compound  symmetry  method  remark  energy of mixing from TiAl3 and NbAl3 in the Pm-3m structure [meV/atom]
Al12NbTi3  Im-3m  DFT (LDA)  doubtful: it includes the strain energy of another functional's geometry  -0.391